ordered LiMgRhIn0.5Ga0.5 (P-4m2, no. 115)
functional: DFT (r2SCAN)
real part of the dielectric constant at a wavelength of 633 nm: -7.6
ε_2 at 633 nm: 10

Au4PdSc5 (P4/mmm, no. 123)
functional: DFT (r2SCAN)
real part of the dielectric constant at a wavelength of 633 nm: -3.6
ε_2 at 633 nm: 5.0

ZrAu4Ga2 (R-3m)
functional: DFT (r2SCAN)
real part of the dielectric constant at a wavelength of 633 nm: -6.0
ε_2 at 633 nm: 15

CaYRu4 (F-43m)
functional: DFT (r2SCAN)
real part of the dielectric constant at a wavelength of 633 nm: -22
ε_2 at 633 nm: 30

MgPd14Sn (P4/mmm)
functional: DFT (r2SCAN)
real part of the dielectric constant at a wavelength of 633 nm: -13
ε_2 at 633 nm: 19

Zr6NbIr5 (Cmmm)
functional: DFT (r2SCAN)
real part of the dielectric constant at a wavelength of 633 nm: -4.0
ε_2 at 633 nm: 26

RhIrBi6 (P-1)
functional: r²SCAN+rVV10
real part of the dielectric constant at a wavelength of 633 nm: -1.6
ε_2 at 633 nm: 32

Ga3Fe4Ti (Pmmm, no. 47)
functional: DFT (r2SCAN)
real part of the dielectric constant at a wavelength of 633 nm: -4.8
ε_2 at 633 nm: 19